DFT results

PW91 run on VCoSi [Pnma] (remark: doubtful: the average over energy may be far from the value at the Fermi level itself, and can even change the other way) finished: DOS near E_F (about ±0.4 eV) = 0.751 states/eV per atom
r²SCAN run on hexagonal Nb5N6 [P63/mcm], (0001) plane strained biaxially by -3% finished: DOS near E_F (about ±0.4 eV) = 0.306 states/eV per atom, strain-induced change in total energy = 40.82 meV per atom, mean in-plane stress σ_∥ (positive = tensile) = -20.27 GPa
PBE+D3(BJ) run on hexagonal LiNa5Se6 [P-62m] finished: DOS near E_F (about ±0.4 eV) = 0.265 states/eV per atom
DFT-LDA run on tetragonal Ni3Ru2Si10 [I4/mmm] finished: DOS near E_F (about ±0.4 eV) = 0.318 states/eV per atom
GGA-PBEsol run on tetragonal GaAuMn2 [P4/mmm] finished: DOS near E_F (about ±0.4 eV) = 0.608 states/eV per atom, highest spin magnetic moment among all atomic sites = 3.377 μ_B
revPBE run on LiMg14Hf [Amm2] finished: DOS near E_F (about ±0.4 eV) = 0.481 states/eV per atom
GGA-PBEsol run on orthorhombic VTi2WO8 [C222], +2.4% uniaxial strain parallel to [010] finished: DOS near E_F (about ±0.4 eV) = 0.527 states/eV per atom, electron spin polarization in an energy window around E_F = 49.69 %, highest spin magnetic moment among all atomic sites = 1.667 μ_B, strain-induced change in total energy = 0.495 meV per atom, σ (uniaxial, tension positive) = 0.744 GPa
GGA-PBE run on hexagonal Al3Ni2Y [P6/mmm], (11-20) plane strained biaxially by -4.5% (remark: doubtful: the average over energy may be far from the value at the Fermi level itself, and can even change the other way) finished: DOS near E_F (about ±0.4 eV) = 0.483 states/eV per atom
GGA-PBE run on carrollite (copper cobalt sulfide), (001) plane strained biaxially by -0.8% finished: DOS near E_F (about ±0.4 eV) = 0.482 states/eV per atom, strain-induced change in total energy = 1.123 meV per atom, mean in-plane stress σ_∥ (positive = tensile) = -1.465 GPa
GGA-PBE run on monoclinic Ni4B3, (100) plane strained biaxially by +3% finished: DOS near E_F (about ±0.4 eV) = 0.445 states/eV per atom, strain-induced change in total energy = 14.27 meV per atom, mean in-plane stress σ_∥ (positive = tensile) = 8.618 GPa
GGA-PBEsol run on monoclinic Ti6CN5 [P2/m] finished: DOS near E_F (about ±0.4 eV) = 0.380 states/eV per atom
GGA-PBEsol run on trigonal Ge2SbInTe5 [P3m1], (0001) plane strained biaxially by -2.4% finished: DOS near E_F (about ±0.4 eV) = 0.284 states/eV per atom
GFN1-xTB (tight binding) run on orthorhombic MoW2S9 [Cmmm], pressurized to 1.5 GPa finished: DOS near E_F (about ±0.4 eV) = 0.304 states/eV per atom
AM05 run on orthorhombic Ni4Pd4PtFe3 [Pmm2], under +2.25% shear between [100] and [010] finished: DOS near E_F (about ±0.4 eV) = 0.963 states/eV per atom, electron spin polarization in an energy window around E_F = -57.79 %, highest spin magnetic moment among all atomic sites = 3.279 μ_B
LAK run on monoclinic Ta2TiHfSi8 [Pm] finished: DOS near E_F (about ±0.4 eV) = 0.374 states/eV per atom
r²SCAN run on orthorhombic Pt2CoFe [Cmmm], under +3% shear between [001] and [010] finished: DOS near E_F (about ±0.4 eV) = 0.663 states/eV per atom, electron spin polarization in an energy window around E_F = -56.77 %, highest spin magnetic moment among all atomic sites = 3.345 μ_B, strain-induced change in total energy = 4.163 meV per atom, shearing stress = 3.273 GPa
GGA-PBEsol run on trigonal NbVN2 [P321], with the lattice vectors of TaNbN2 finished: DOS near E_F (about ±0.4 eV) = 0.307 states/eV per atom
LAK run on trigonal InScBN3 [P-3m1] (remark: doubtful) finished: DOS near E_F (about ±0.4 eV) = 0.179 states/eV per atom
r²SCAN run on trigonal MoZrCS [P3m1], 50% unlike-species pairs, P3m1 ordering finished: DOS near E_F (about ±0.4 eV) = 0.482 states/eV per atom
LAK run on orthorhombic Cu3InO2 [Pmma] finished: DOS near E_F (about ±0.4 eV) = 0.114 states/eV per atom
r²SCAN run on trigonal Al2Nb3W3C4 [P3m1] finished: DOS near E_F (about ±0.4 eV) = 0.461 states/eV per atom
LAK run on trigonal SnHfO2 [P321] finished: DOS near E_F (about ±0.4 eV) = 0.395 states/eV per atom
GGA-PBEsol run on monoclinic TaHfSi4 [P2/c] finished: DOS near E_F (about ±0.4 eV) = 0.249 states/eV per atom
GGA-PBE run on tetragonal Zn3Mn [P4/mmm], (100) plane strained biaxially by +1.5% finished: DOS near E_F (about ±0.4 eV) = 0.447 states/eV per atom, highest spin magnetic moment among all atomic sites = 2.834 μ_B, strain-induced change in total energy = 2.906 meV per atom, mean in-plane stress σ_∥ (positive = tensile) = 2.571 GPa; vs expt.: unstrained Zn3Mn (α): ordered moment 2.5 μB (for Mn, neutron diffraction)
GGA-PBEsol run on rhombohedral Co3GeSnS2 [R-3m], ferromagnetically ordered finished: DOS near E_F (about ±0.4 eV) = 0.568 states/eV per atom, electron spin polarization in an energy window around E_F = 7.23 %, highest spin magnetic moment among all atomic sites = 0.171 μ_B
GGA-PBEsol run on hexagonal iron telluride, initial space group P63/mmc finished: DOS near E_F (about ±0.4 eV) = 0.912 states/eV per atom, electron spin polarization in an energy window around E_F = -19.85 %, highest spin magnetic moment among all atomic sites = 1.504 μ_B; vs expt.: FeTe (P4/nmm): ordered moment 2 μB (for Fe, approximate value, slight excess Fe, neutron diffraction)
GGA-PBE run on monoclinic Ni4Pt3IrSi8 [Pm] finished: DOS near E_F (about ±0.4 eV) = 0.286 states/eV per atom
GGA-PBEsol run on W5Ge4Si6 [Cm], +1% biaxial strain in the (001) plane finished: DOS near E_F (about ±0.4 eV) = 0.183 states/eV per atom, strain-induced change in total energy = 4.304 meV per atom, mean in-plane stress σ_∥ (positive = tensile) = 4.818 GPa
GFN1-xTB (tight binding) run on trigonal NbSi5C6 [P3m1] finished: DOS near E_F (about ±0.4 eV) = 0.296 states/eV per atom
GGA-PBE run on cubic Fe4NaSb12 [Im-3], (001) plane strained biaxially by +1.5% finished: DOS near E_F (about ±0.4 eV) = 0.642 states/eV per atom, electron spin polarization in an energy window around E_F = -68.71 %, highest spin magnetic moment among all atomic sites = 0.863 μ_B, strain-induced change in total energy = 5.757 meV per atom, mean in-plane stress σ_∥ (positive = tensile) = 2.636 GPa; vs expt.: unstrained Fe4NaSb12 (filled skutterudite, Im-3): ordered moment 0.6 μB (powder, for Fe, 2 K, neutron diffraction)
PBE+D3(BJ) run on hexagonal ReTi2WS8 [P-6m2] (remark: doubtful: the average over energy may be far from the value at the Fermi level itself, and can even change the other way) finished: DOS near E_F (about ±0.4 eV) = 0.368 states/eV per atom
WC run on spinel nickel cobalt sulfide finished: DOS near E_F (about ±0.4 eV) = 0.568 states/eV per atom